Calculated properties

* tetragonal Sc4AsSe4 (space group I4/m): DFT-r2SCAN mean interband ε2 from 800 to 2500 nm 2.3
* Ti5Ga2C3 (space group R-3m): DFT-r2SCAN mean interband ε2 from 800 to 2500 nm 24
* tetragonal RhAgZn2 (space group P4/mmm): DFT-r2SCAN mean interband ε2 from 800 to 2500 nm 15
* orthorhombic Y2PdSn (space group Amm2): DFT-r2SCAN mean interband ε2 from 800 to 2500 nm 29
* hexagonal Ca2AuZnSn2 (space group P-6m2): DFT-r2SCAN mean interband ε2 from 800 to 2500 nm 21
* tetragonal LaMgCoGa2 (space group P4/mmm): DFT-r2SCAN mean interband ε2 from 800 to 2500 nm 26
* monoclinic Ba3Ga2Si4 (space group C2/m): DFT-r2SCAN mean interband ε2 from 800 to 2500 nm 19
* orthorhombic SrGa (space group Cmcm): DFT-r2SCAN mean interband ε2 from 800 to 2500 nm 17
* tetragonal ScZrRuCu (space group P4mm): DFT-r2SCAN mean interband ε2 from 800 to 2500 nm 22
* orthorhombic Pt2Cu3Zn3 (space group Pmmm): DFT-r2SCAN mean interband ε2 from 800 to 2500 nm 36
* rhombohedral ErNb6Sn5 (space group R-3m): DFT-r2SCAN mean interband ε2 from 800 to 2500 nm 40
* orthorhombic ScCuIn2 (space group Cmcm): DFT-r2SCAN mean interband ε2 from 800 to 2500 nm 31
* orthorhombic Hf2CuGe4 (space group Cmcm): DFT-r2SCAN mean interband ε2 from 800 to 2500 nm 39
* BaSr2LaIn4 (space group R-3m): DFT-r2SCAN mean interband ε2 from 800 to 2500 nm 24
* tetragonal Rh4Cu15Au (space group P4/mmm): DFT-r2SCAN mean interband ε2 from 800 to 2500 nm 39
* tetragonal Ba10Bi4O3 (space group I4/mmm): r2SCAN+rVV10 mean interband ε2 from 800 to 2500 nm 6.4
* tetragonal Hf2Ru5B2Sb (space group P4/mbm): DFT-r2SCAN mean interband ε2 from 800 to 2500 nm 13
* VRhB3 (space group Cmcm): DFT-r2SCAN mean interband ε2 from 800 to 2500 nm 37
* tetragonal Ni8Sn (space group I4/mmm): DFT-r2SCAN mean interband ε2 from 800 to 2500 nm 41
* CaZnGa (space group Pnma): DFT-r2SCAN mean interband ε2 from 800 to 2500 nm 26
* rhombohedral Y4MgRu2Cu (space group R-3m): DFT-r2SCAN mean interband ε2 from 800 to 2500 nm 28
* La2Ir2Cu (space group C2/c): DFT-r2SCAN mean interband ε2 from 800 to 2500 nm 31
* tetragonal Hf2Ir5GaB2 (space group P4/mbm): DFT-r2SCAN mean interband ε2 from 800 to 2500 nm 18
* orthorhombic ZrRhIn (space group Pnma): DFT-r2SCAN mean interband ε2 from 800 to 2500 nm 37